First-principles data

Within HSE12s, tetragonal InCuPd2 (P4/mmm, tetragonal) is found to have a calculated band gap of 0.00 eV.
Ti5MoCN5 (P3m1) was studied in PBEsol, where its bulk modulus equals 305 GPa.
trigonal GaIn2N3 (P-3m1, trigonal) (under 15 GPa pressure) was studied in HSE06, where its calculated smallest direct gap equals 2.313 eV.
Within HSE06, trigonal Sc2CF2 (P-3m1, trigonal) is found to have a calculated band gap of 1.92 eV.
Within PET-OMAD-S (machine-learned potential), Tl2ZrCl4IBr (Cm) is found to have a shear modulus (Hill average) of 4.00 GPa, a Young's modulus (Hill average) of 10.76 GPa, a highest zone-centre vibration of the computed cell of 304.4 cm⁻¹, an energy of mixing from Tl2ZrCl4Br2 and Tl2ZrCl4I2 in the C2/m structure of 1.385 meV/atom, a Poisson's ratio (Hill average) of 0.344 and a longitudinal speed of sound in a polycrystal of 1.810 km/s.
Within r²SCAN, rhombohedral PbSrF4 (R-3m, rhombohedral) is found to have a lowest optical phonon at the zone centre (negative if imaginary) of 68.36 cm⁻¹, a mean lattice thermal conductivity at 300 K of 2.676 W/(m K), a lattice thermal conductivity across the c axis at 300 K of 2.828 W/(m K), a lattice thermal conductivity along the c axis at 300 K of 2.374 W/(m K) and a mean lattice thermal conductivity at 300 K with a single isotope of each element of 2.677 W/(m K).
Within r2SCAN+rVV10, monoclinic NbHfZr2Se8 (C2/m, monoclinic) (+2% (100) biaxial strain, out-of-plane dimension fixed) is found to have a mean distance to the nearest neighbour of 2.651 Å, a shortest distance from Nb to its first shell of neighbours of 2.630 Å and a longest distance from Nb to its first shell of neighbours of 2.638 Å.
Within SevenNet-0 (machine-learned potential), CdZn2In2O6 (R3m) (-1.5% biaxial strain in the (11-20) plane) is found to have a lowest optical phonon at the zone centre (negative if imaginary) of 41.23 cm⁻¹.
Within PBEsol+DMFT, monoclinic MoWTaZr (Pm, monoclinic) is found to have a largest lasting moment of a d shell in the paramagnet of 0.110 μB, a largest instantaneous moment of a d shell of 1.751 μB and a mass enhancement of the quasiparticles of 1.023.
tetragonal BiSc4Sb3Se4 (I4mm, tetragonal) was studied in OFR2, where its formation energy equals -1.15 eV/atom.
Within HSE06, tetragonal MnKF2Cl2 (P4/mmm, tetragonal) is found to have a largest spin moment on one atom of 3.983 μB.
Within HSE06+D3(BJ), Nb2O2IBr3 (P1) is found to have a formation energy of -1.74 eV/atom.